Calculated properties

## gaseous SnMe, name: methyltin
binary-encounter-Bethe (BEB) theory on Hartree-Fock orbitals with an ωB97M-V threshold results
remark: not checked against measurements
peak total electron-impact ionization cross section: 8.31 Å²
electron energy at the peak of the ionization cross section: 52 eV

## pristine monoclinic HfO2(-111), Si atom (in C3H10NSi; bonded to N and 3 C) of reacted SiMe3(NHSiMe3) (split into C3H9Si (on O) and C3H10NSi (on Hf)), adsorbate coverage of 0.76 per nm²
r²SCAN ΔSCF on r²SCAN+rVV10 geometries results
remark: not checked against measurements; other products may be lower
core-level Si 2p3/2 binding-energy shift (relative to Si bonded to N and 3 C in gaseous SiMe3(NHSiMe3)): -0.76 eV
initial-state part of the Si 2p3/2 shift (relative to Si bonded to N and 3 C in gaseous SiMe3(NHSiMe3)): 0.34 eV
final-state (screening) part of the Si 2p3/2 shift (relative to Si bonded to N and 3 C in gaseous SiMe3(NHSiMe3)): -1.10 eV

## the reaction cyclo[C(C(CH2)(CH3))CH(O)CHC(CH2)CHCH]* → cyclo[C(C(CH2)2)CH(O)CHC(CH2)CHCH]* + H* on Ru(0001)
harmonic transition-state theory on RPBE//rev-vdW-DF2 results
log10 of the forward rate constant in s⁻¹ (200 °C): 12.2
log10 of the forward rate constant in s⁻¹ (300 °C): 12.3
log10 of the forward rate constant in s⁻¹ (400 °C): 12.5
log10 of the backward rate constant in s⁻¹ (300 °C, per site at unit coverages): 7.0

## the gas-phase dissociative electron attachment e⁻ + InCl2(OSiH3) → InCl2 + SiH3O⁻
r²SCAN-D4//ωB97X-D3(BJ) results
remark: not checked against measurements
thermochemical threshold energy at 0 K: 0.34 eV

## Cu on the Ru site at the coincidence interface between RuAl(110) and Si-terminated 3C-SiC(111), one solute atom per 1.64 nm², with SiC strained 0.8% and -1.3% to fit a 13:20 surface-cell match at 16.1° rotation
GGA-PBEsol results
remark: the same calculation in r2SCAN missed its lab check; an idealized interface, with no sites tried inside the SiC; includes a transfer of charge that parted faces wouldn't have
Rice-Wang change in the work of separation per solute atom (negative if embrittling) (solute on the SiC fracture surface): 1.12 eV

## Ta in Im-3m, silicon interstitial migration
r²SCAN results
remark: not checked against measurements
solution energy at the highest saddle (against bulk Si): 2.66 eV

## amorphous phase of Si4O5N2, reaction Si-O + NH3 → Si-NH2 + H-O of one molecule with one Si-O bond, at one 1.62 Å bond picked as typical, with the attacked Si bonded to 3 O and 1 N, and the leaving O to 2 Si at an angle of 124° to the bond, before the molecule comes
r²SCAN+rVV10 results
remark: a learned potential made the glass
Bader charge of the attacked Si: 3.23 e
Bader charge of the leaving O: -1.63 e

## IrAl(110) surface (CsCl prototype) with one aluminum adatom per simulation cell, slab cell with in-plane area A = 101 Å^2
LAK + Boltzmann transport results
remark: the same calculation in r2SCAN missed its lab check on pure metals; a wider cell would probably scatter more
diffuseness 1 - p of electron scattering (share of drift momentum lost, 0 if specular): 0.318
added resistivity times thickness per surface of a thick film (averaged over current directions): 15.51 μΩ cm nm
added resistivity times thickness per surface of a thick film (current along [001]): 5.84 μΩ cm nm
added resistivity times thickness per surface of a thick film (current along [1-10]): 25.46 μΩ cm nm
diffuse-scattering cross-section per defect: 3.2 Å²
rise in resistivity times thickness over the clean surface's, scaled to one defect per nm²: 1.58 μΩ cm nm